Computed values

Q: What does rev-vdW-DF2 give for the (101) surface plane of tetragonal Cr<sub>2</sub>LaP<sub>2</sub> (I4/mmm, #139) (3.6 Å thin film)?
A: The WF is 4.4 eV.

Q: What does HISS give for the (110) surface plane of cubic AlCoTaLi (F-43m, #216) (8.3 Å thin film)?
A: The WF is 3.5 eV.

Q: What does DFT (PBEsol) give for the (100) surface plane of tetragonal Ni<sub>2</sub>LaSi<sub>2</sub> (P4/nmm, #129) (6.1 Å thin film)?
A: The WF is 3.8 eV.

Q: What does HSE06 hybrid DFT give for the (110) surface plane of cubic CuNiMg<sub>2</sub> (Fm-3m, #225) (4.3 Å thin film)?
A: The WF is 3.4 eV.

Task: estimate the DFT-LDA result for the (100) surface plane of tetragonal Sn<sub>2</sub>La<sub>2</sub>Sr (P4/mbm, #127) (9.0 Å thin film).
Answer: WF 2.9 eV

Q: What does DFT (PBEsol) give for the (110) surface plane of tetragonal CuAuPt<sub>4</sub> (P4/mmm, #123) (5.9 Å thin film)?
A: The WF is 5.6 eV.

Q: What does r2SCAN meta-GGA give for a (110) film of Y3Pt2Ni (about 12 Å thick ({110} on the underlying cubic axes), with Au for the outermost Pt) (remark: doubtful)?
A: The WF is 3.2 eV.

Task: estimate the HSE12s result for the (10-10) surface plane of trigonal AlPd<sub>6</sub>La<sub>2</sub> (P-3m1, #164) (9.9 Å thin film).
Answer: WF 3.1 eV